Calculated properties

| Formula | System | Functional | Remark | Activation barrier from the separately adsorbed reactants [eV] |
|---|---|---|---|---|
| the reaction Ru(acac)* + H* → Ru* + Hacac* on Ru(10-15) | Hacac: acetylacetone (enol), acac: acetylacetonate | RPBE//rev-vdW-DF2 | the saddle is only one stage's, and another may be higher; DFT didn't follow the whole path | 1.84 |